DFT results

Task: estimate the HSE06-D3(BJ)//r2SCAN+rVV10 result for the reaction O-H* + AlH3(NMe3) → O-AlH2(NMe3)* + H2 (first ligand exchange) on α-cristobalite SiO2(101) with 4.9 single silanols per nm² (1.63 nm² cell) (remark: not checked against measurements).
Answer: energy change on reactant adsorption (adsorbed minus separated) -0.84 eV, ΔE_rxn (separated reactants → separated products) -1.96 eV, reaction energy from separated reactants to separated products at the most favorable site found -2.11 eV, ΔE (separated reactants → adsorbed products, before desorption) -2.05 eV and ΔE_des (gaseous product) 0.09 eV